DFT results

1. gas-phase ligand exchange Ir(hfac)(CO)2 + AlH3 → IrH(CO)2 + AlH2(hfac), hfac: hexafluoroacetylacetonate: PBE0-D3(BJ)//ωB97X-D3(BJ) (remark: not checked against measurements) 298 K enthalpy of the transition structure for elementary step 1 of 2 on the singlet PES relative to infinitely separated reactants -26.3 kJ/mol